Within r2SCAN with HSE06 band edges, substitutional S on the F site in AlBa<sub>3</sub>F<sub>9</sub> (Pnma) (site 4c at 0.36 0.25 0.65) (remark: further charges may be stable) is found to have a 0–0 transition energy for electron capture starting from charge state 0 of 4.78 eV, a lattice relaxation energy for electron capture by the 0 charge state of 1.40 eV, a mean phonon energy ħω for electron capture at q = 0 of 36 meV, a S (Huang–Rhys, lower bound) for e⁻ capture at q = 0 of 38.6, a classical barrier for nonradiative electron capture in the 0 charge state of 2.03 eV and a vertical emission energy for radiative electron capture by the 0 state of 3.37 eV.

Substitutional F on the O site in SiP<sub>2</sub>O<sub>7</sub> (P6<sub>3</sub>/m) (site 12i at 0.06 0.33 0.09) was studied in r2SCAN with HSE06 band edges, where its ZPL position for hole capture by a center of charge -1 equals 4.10 eV, its relaxation energy E<sub>rel</sub> (hole capture, initial charge -1) equals 1.69 eV, its mean phonon energy E<sub>ph</sub> for capture of a hole by the -1 charge state equals 84 meV, its lower bound on the electron–phonon coupling strength (Huang–Rhys S) for hole capture at defect charge -1 equals 20.2, its classical activation energy for non-radiative capture of a hole by the defect with charge -1 equals 0.86 eV and its photoluminescence peak energy for radiative recombination of a valence-band hole with the defect in charge state -1 equals 2.41 eV.

Within r2SCAN+rVV10 with HSE06 band edges, substitutional Co on the Sn site in ordered Mg<sub>0.5</sub>Cd<sub>0.5</sub>SnAs<sub>2</sub> (I-4) (site 2d at 0 0.5 0.75) is found to have a 0–0 transition energy for electron capture starting from charge state 0 of 0.43 eV, a lattice relaxation energy for electron capture by the 0 charge state of 0.13 eV, a mean phonon energy ħω for electron capture at q = 0 of 20 meV, a S (Huang–Rhys, lower bound) for e⁻ capture at q = 0 of 6.3, a classical barrier for nonradiative electron capture in the 0 charge state of 0.18 eV and a vertical emission energy for radiative electron capture by the 0 state of 0.30 eV.

A Se-on-In antisite in In<sub>2</sub>TeSe<sub>4</sub> (I4/m) was studied in r2SCAN+rVV10 with HSE06 band edges (remark: further charges may be stable), where its 0–0 transition energy for electron capture starting from charge state 0 equals 1.26 eV, its lattice relaxation energy for electron capture by the 0 charge state equals 0.34 eV, its mean phonon energy ħω for electron capture at q = 0 equals 13 meV, its S (Huang–Rhys, lower bound) for e⁻ capture at q = 0 equals 25.7, its classical barrier for nonradiative electron capture in the 0 charge state equals 0.61 eV and its vertical emission energy for radiative electron capture by the 0 state equals 0.91 eV.

Within r2SCAN+rVV10 with HSE06 band edges, a Si-on-S antisite in SiS<sub>2</sub> (P2<sub>1</sub>/c) (site 4e at 0.23 0.61 0.51) (remark: further charges may be stable) is found to have a 0–0 transition energy for electron capture starting from charge state +1 of 2.60 eV, a lattice relaxation energy for electron capture by the +1 charge state of 0.61 eV, a mean phonon energy ħω for electron capture at q = +1 of 36 meV, a S (Huang–Rhys, lower bound) for e⁻ capture at q = +1 of 16.7, a classical barrier for nonradiative electron capture in the +1 charge state of 1.65 eV and a vertical emission energy for radiative electron capture by the +1 state of 2.00 eV.

Within r2SCAN with HSE06 band edges, substitutional Al on the Ge site in K<sub>2</sub>GeI<sub>6</sub>O<sub>18</sub> (R-3) is found to have a 0–0 transition energy for electron capture starting from charge state 0 of 3.66 eV, a lattice relaxation energy for electron capture by the 0 charge state of 1.46 eV, a mean phonon energy ħω for electron capture at q = 0 of 48 meV, a S (Huang–Rhys, lower bound) for e⁻ capture at q = 0 of 30.6, a classical barrier for nonradiative electron capture in the 0 charge state of 0.83 eV and a vertical emission energy for radiative electron capture by the 0 state of 2.20 eV.

Within r2SCAN with HSE06 band edges, interstitial Ag in Ag3AsS4 (Pmn21) (remark: further charges may be stable) is found to have a ZPL position for hole capture by a center of charge -1 of 1.13 eV, a relaxation energy E<sub>rel</sub> (hole capture, initial charge -1) of 0.31 eV, a mean phonon energy E<sub>ph</sub> for capture of a hole by the -1 charge state of 19 meV, a lower bound on the electron–phonon coupling strength (Huang–Rhys S) for hole capture at defect charge -1 of 15.9, a classical activation energy for non-radiative capture of a hole by the defect with charge -1 of 0.54 eV and a photoluminescence peak energy for radiative recombination of a valence-band hole with the defect in charge state -1 of 0.82 eV.

A Co interstitial defect in rhombohedral GeTe was studied in r2SCAN+rVV10 with HSE06 band edges, where its ZPL position for hole capture by a center of charge 0 equals 0.46 eV and its relaxation energy E<sub>rel</sub> (hole capture, initial charge 0) equals 0.30 eV.